Crystal & System & Theory & Remark & Out-of-plane polar cation-anion offset in cation plane 1 [Å] & Out-of-plane polar cation-anion offset in cation plane 2 [Å] & Out-of-plane polar cation-anion offset in cation plane 3 [Å] & Out-of-plane polar cation-anion offset in cation plane 4 [Å] & Out-of-plane polar cation-anion offset in cation plane 5 [Å] & Out-of-plane polar cation-anion offset in cation plane 6 [Å] \\
\hline
hexagonal wurtzite Al$_{0.67}$Sc$_{0.33}$N(0001) slab between the Ti-terminated (111) surfaces of two TiN electrodes shorted together & 8 cation planes thick, ordered alloy with zigzag chains of the rarer cation, rock-salt TiN strained to fit the film, abrupt single-domain model, with Nb in place of the metal of the electrode's first plane at its top interface, polarized away from the top interface, planes counted from the interface that the polarization points away from & r2SCAN+rVV10 & not checked against measurements; the electrode is strained by up to 5.6% & 0.61 & 0.53 & 0.53 & 0.54 & 0.54 & 0.54 \\